Calculated properties

formula; space group; case; theory; remark; result
[YF2(OH)(H2O)4](aq); -; capped octahedral, singlet; B3LYP-D4/C-PCM with no outer waters; -; "length of the shortest Y–F bond 2.130 Å; largest yttrium–fluorine bond distance 2.136 Å; bond length R(Y–OH) 2.212 Å; distance from Y to the nearest coordinated water oxygen 2.483 Å; length of the longest yttrium–water bond 2.521 Å"
a-SiO2 with a surface OH coverage of 4.1 per nm²; -; "bis(cyclopentadienyl)dimethylhafnium adsorbed on a full inhibitor layer of acetic acid (bound by AcOH + OH* → C2H3O2* + H2O; 3.4 per nm²), less one molecule per cell,, cell footprint 1.45 nm², gas pressure set to 10 Pa"; transition-state theory on optB88-vdW//r2SCAN+rVV10; "not checked against measurements; one patch of a glass that a learned potential made; the slab has a lower form; with estimated vibrations"; log10 of the equilibrium fractional coverage by the intact molecule at 250 °C, ignoring reactions -5.0
gaseous Hf(OiPr); -; name: isopropoxohafnium; CCSD(T)//ωB97X-D3(BJ); not checked against measurements; "vertical ionization potential 6.16 eV; IE_ad 5.92 eV"
bixbyite In2O3; Ia-3; Cr on In's site, charge +1, spin 1, on the In site with 6 O at a mean 2.19 Å, about C2 symmetry, nucleus: In with 6 O at 2.16 to 2.30 Å, 3.79 Å from the atom with the most spin, mean of 2 alike; DD-PBE0 on HSE06 geometries; -; "¹¹⁵In nuclear quadrupole coupling constant 170 MHz; N↑ − N↓ in the atom's Voronoi cell 0.001 electrons"
gaseous PtOF⁻; -; triplet, anion of: fluorooxoplatinum; r2SCAN-D4//ωB97X-D3(BJ); the singlet is spin-contaminated, so the true gap is probably about twice this; relative electronic energy of the singlet (triplet = 0) 0.31 eV
ZB indium phosphide; -; As dopant on an In site, uncharged; HSE06 (partly with r2SCAN force constants) + T-matrix and Boltzmann transport; "the same calculation in r2SCAN missed its lab check; from a small supercell, whose images affect the defect strongly"; "κ_L at 300 K with 1 × 10¹⁷ defects/cm³ 69.5 W/m·K; 300 K lattice thermal conductivity at a defect density of 1E18 cm-3 58.3 W/m·K; κ_L at 300 K with 1 × 10¹⁹ defects/cm³ 37.5 W/m·K; lattice thermal conductivity at 300 K for a defect concentration of 1 × 10²⁰ cm⁻³ 17.4 W/m·K; lattice thermal conductivity at 300 K for a defect concentration of 1 × 10²¹ cm⁻³ 5.75 W/m·K"
Mo(CH3)Cl3 adsorbed on Mo(110); -; -; rev-vdW-DF2; "this method missed its lab check; a bond is so stretched that an adsorbate may be little more than its pieces"; formation energy relative to Mo(s), CH4(g), HCl(g) and H2(g) -4.27 eV
clean Mo(110) compared with amorphous TiO2 with an OH density of 4.1 nm⁻²; -; initial uptake of dicarbonyl(methylcyclopentadienyl)(nitrosyl)molybdenum with no inhibitor, under 10 Pa of precursor; transition-state theory on rev-vdW-DF2//r2SCAN+rVV10 (no better than guessing on published processes); "this method missed its lab check on sticking probabilities; first steps on ideal surfaces, not a film's selectivity; one patch of a glass that a learned potential made; this approach missed its lab check on selectivity; uptake on Mo(110) may be too high"; "log10 of the ratio of the uptake rate on Mo(110) to that on TiO2 at 150 °C 8.7; log10 of the ratio of the uptake rate on Mo(110) to that on TiO2 at 250 °C 7.7; log10 of the ratio of the uptake rate on Mo(110) to that on TiO2 at 350 °C 7.2"
β-Si3N4(0001) bearing 6.0 NH2 groups and 6.0 NH groups per nm²; -; "reaction N-H* + N-Hf(NMe2)3* → (N)2Hf(NMe2)2* + HNMe2 (later ligand exchange; following N-H* + Hf(NMe2)4 → N-Hf(NMe2)3* + HNMe2; the grafted Hf is bonded to one NH and one NH2 of the surface), lateral cell area of 1.50 nm²"; r2SCAN+rVV10; not checked against measurements; "reaction energy to the separated products 0.77 eV; energy of reaction to the separated products, best of the sites examined 0.40 eV; reaction energy, final state = products on the surface before desorption -0.01 eV; energy required to desorb the gaseous product 0.79 eV"
gas-phase EI fragmentation MgFCl + e⁻ → [MgCl]⁺ + F + 2e⁻; -; -; ωB97M-V//ωB97X-D3(BJ); not checked against measurements; reaction threshold energy from thermochemistry at 0 K 13.62 eV
Mn + As system (two neutral atoms in free space); -; lowest state found, referenced to the free atoms; scalar-relativistic Hartree-Fock; not checked against measurements; "interaction energy at a separation of 0.25 Å 8712.1 eV; interaction energy at a separation of 0.3 Å 5677.9 eV; interaction energy at a separation of 0.35 Å 3921.2 eV; interaction energy at a separation of 0.4 Å 2660.2 eV; interaction energy at a separation of 0.45 Å 1842.8 eV; interaction energy at a separation of 0.5 Å 1317.0 eV"
gaseous Pt(CO)2(SMe2)⁻; -; doublet, anion of: dicarbonyl(dimethyl sulfide)platinum; ωB97X-D3(BJ); -; Hirshfeld spin population on the dimethyl sulfide ligand 0.14
free-standing HfO2 slab (parent phase: antipolar orthorhombic Pbca, orientation: (010), cation layers: 5); -; indexed with a = 10.0 Å, b = 5.2 Å, c = 5.0 Å, no adsorbates; PBEsol on r2SCAN+rVV10 geometries; not checked against measurements; "γ_surf (mean of both faces) 1.82 J m⁻²; ΔE_tot w.r.t. the bulk P21/c phase 612.4 meV per cation; energy of the uncleaved crystal above the bulk monoclinic phase (space group P21/c) 42.3 meV per cation; abs(E_vac(top face) − E_vac(bottom face)) 0.00 eV"
antiparallel-stacked heterobilayer of ZrSe2 atop GaSe with the stacking sequence AbbA AcB; -; site letters run upward, cations lowercase and anions uppercase, layers constrained to equal in-plane lattice constants; r2SCAN+rVV10; not checked against measurements; "relative stacking energy (AbbA BaC set to zero) 62.69 meV per unit cell; distance from the top atomic plane of the lower layer to the bottom atomic plane of the upper layer 3.801 Å; potential step (top vacuum minus bottom vacuum) -138.3 mV"
amorphous GaZnO_x (Ga/Zn = 1/1); -; O atom (bonded to 2 Ga and 2 Zn at 1.85 to 2.12 Å), pristine structure from quench run 2; DFT (r2SCAN); "such values missed their lab check; a learned potential made the glass"; "nuclear quadrupole coupling constant C_Q of ¹⁷O 2.25 MHz; electric field gradient asymmetry parameter 0.61"
amorphous HfO2 and amorphous SiO2 between TiN(001) electrodes with 1.7 more O per nm²; -; "O atom (bonded to 2 Si at 1.62 Å with an angle of 128°; 4.3 Å into the amorphous SiO2 from the electrode's outer plane) in a stack"; DFT (r2SCAN); one small model of the interface; "O Bader charge (ground state) -1.68 e; change in the atom's electron count on creating its core hole, for bands within about 1 eV of the Fermi level 0.00"
CsCl-type RuAl(110) roughened by a two-layer-high mound of about one monolayer of its own atoms; -; 101 Å² surface cell; LAK + Boltzmann transport; the same calculation in r2SCAN missed its lab check on pure metals; "diffusivity of surface scattering, 1 - p (0 if perfectly specular) 0.815; current-direction-averaged slope of film resistivity versus inverse thickness per surface, thick-film limit 8.93 μΩ cm nm; thickness-normalised excess resistivity Δρ·d for one surface of a thick film, current in the [001] direction 4.78 μΩ cm nm; thickness-normalised excess resistivity Δρ·d for one surface of a thick film, current in the [1-10] direction 13.08 μΩ cm nm"
aqueous cleavage of the Si-O bond of SiF3-OPO(OH)2 (a cluster model of phosphosilicate glass) by water (helped by H3PO4); -; 1 M etchant, 3 more waters treated explicitly, associative channel; ωB97M-V/C-PCM//B3LYP-D4; this method missed its lab check; "free energy of the pre-reaction complex with respect to the isolated reactants at 25 °C 7.9 kJ/mol; Gibbs energy of activation Δ‡G for TS1 measured from the isolated reactants (formation of the Si-O bond, 25 °C) 13.1 kJ/mol; relative Gibbs energy of intermediate 1 (adduct, 25 °C, separated reactants = 0) -3.9 kJ/mol; ΔG of TS2 vs. separated reactants (H transfer, 25 °C) 17.5 kJ/mol; Gibbs free energy of the second intermediate (adduct) relative to the separated reactants at 25 °C -21.2 kJ/mol; ΔG(separated reactants → Si-O cleavage TS3) at 25 °C 6.9 kJ/mol"
SiFI* → SiF* + I* on the Si-terminated C54-TiSi2(111) surface; -; -; harmonic transition-state theory on RPBE//rev-vdW-DF2; the saddle has no imaginary mode on a rigid slab; "200 °C forward rate constant, log10(k/s⁻¹) 6.5; 300 °C forward rate constant, log10(k/s⁻¹) 7.6; 400 °C forward rate constant, log10(k/s⁻¹) 8.3; log10 of the reverse rate constant in s⁻¹ at 300 °C, per site at unit coverages 8.2"
gaseous MnI(CO)5; -; name: pentacarbonyliodomanganese; PBE0-D3(BJ)//ωB97X-D3(BJ); "not checked against measurements; probably a little low, as the bonds to iodine come out too short"; vertical detachment energy of the anion 2.31 eV
MoN; Pnma; Ag migration by the interstitial mechanism, axes b < c < a; DFT (r2SCAN); -; "QTAIM charge of Ag in the ground-state configuration -0.51 e; local magnetic moment on Ag in the most stable configuration 0.0 μB; ground-state relaxation volume 23.9 Å3; minimum Ag-Mo distance in the ground state 2.43 Å; minimum Ag-N distance in the ground state 2.66 Å"
a-InGaZnO4 model prepared by cooling at 3 K/ps; -; "H atom (neighbours Zn at 1.65 Å (which has 3 O), Zn at 1.95 Å (5 O); nearest O at 2.69 and 2.78 Å) at an O vacancy holding one H (charge 0; as H on metal; the missing O was bonded to 1 In, 1 Ga and 1 Zn; nearest metals Ga at 2.0 Å, In at 2.0 Å, Zn at 2.1 Å, Zn at 2.8 Å and Ga at 3.0 Å)"; HSE06 on r2SCAN geometries; "a learned potential made the glass; it may ionize in a larger cell; this form is never the stable one in HSE06"; site-projected s spin magnetisation (PAW sphere) 0.035 electrons
cation–anion co-doped tetragonal ZrO2 (P42/nmc) with Ga on 3.12% of cation sites and F on 1.56% of anion sites; -; 0 GPa, Zr31GaO63F quasirandom supercell, single configuration; DFT (r2SCAN); the same calculation in r2SCAN+rVV10 missed its lab check; "mean static relative permittivity at constant strain 55.4; lowest principal low-frequency permittivity at constant strain, electronic plus ionic 17.9; intermediate principal value of the clamped static dielectric tensor 72.0; largest principal static dielectric constant at fixed strain 76.4"
gaseous CuBr; -; name: copper monobromide; binary-encounter-Bethe (BEB) theory on Hartree-Fock orbitals with an ωB97M-V threshold; "not checked against measurements; its ionization threshold is unsure; Hartree-Fock's electronic state may differ from DFT's"; "electron-impact TICS at 10 eV 0.171 Å²; electron-impact TICS at 12 eV 0.999 Å²; electron-impact TICS at 15 eV 2.21 Å²; electron-impact TICS at 20 eV 3.95 Å²; electron-impact TICS at 30 eV 5.98 Å²; electron-impact TICS at 50 eV 7.50 Å²"